| compound | case | functional | remark | Nb-Br separation at the saddle point for the dissociating bond [Å] | Br–H distance in the transition state, forming bond [Å] | Bader charge on the adsorbate in the transition state (net) [e] | ZPE correction to the forward barrier [eV] |
|---|---|---|---|---|---|---|---|
| NbBr5* + H* → NbBr4* + HBr* on NbSi2(10-12) (Si termination, precovered with 9.8 H per nm²) | periodic surface cell of 1.53 square nanometres | rev-vdW-DF2 | the barrier may be too high, as the path starts above the reactants' lowest state; the saddle has no imaginary mode on a rigid slab; the layer rearranges into a higher form than its reference, and a lower one may exist | 2.96 | 1.47 | -0.24 | -0.03 |